First-principles data

| compound | symmetry | case | theory | result |
|---|---|---|---|---|
| double perovskite MgLa2TiO6 | - | (010) surface plane, slab thickness = 5.6 Å | GGA-PBEsol | mean nearest-neighbour (NN) spacing 1.993 Å; vertical distance between the film's topmost and bottommost nuclei 4.762 Å; minimum nearest-neighbour distance 1.827 Å |
| KLaTi2O6 | No. 121 | (100) surface plane, slab thickness = 5.5 Å | GGA-PBEsol | mean nearest-neighbour (NN) spacing 1.966 Å; vertical distance between the film's topmost and bottommost nuclei 4.575 Å; minimum nearest-neighbour distance 1.765 Å |
| VNbAs2Br2 | No. 8 | free-standing 2D crystal, 1-layer | PBE+D3(BJ) | mean nearest-neighbour (NN) spacing 2.538 Å; thickness d from the bottommost to the topmost atom 3.411 Å; lattice constant a 3.396 Å; cell parameter along the b axis 5.860 Å |
| Ga5P4As | R3m | (11-20) surface, 5.8 Å film | GGA-PBEsol | mean nearest-neighbour (NN) spacing 2.347 Å; vertical distance between the film's topmost and bottommost nuclei 4.528 Å; minimum nearest-neighbour distance 2.319 Å |